Computed values

With HSE06 on r2SCAN geometries, we obtain for an O atom (bonded to 1 Ga and 3 Zn; 3.51 Å from the defect) at interstitial H (charge +1; as a hydroxyl; nearest metals In at 2.6 Å, Zn at 2.7 Å, Zn at 2.7 Å, Zn at 2.7 Å and Ga at 3.3 Å) in amorphous InGaZnO4 of low density (5.24 g/cm³) (remark: such values missed their lab check; a learned potential made the glass) a C_Q(¹⁷O) of 1.71 MHz.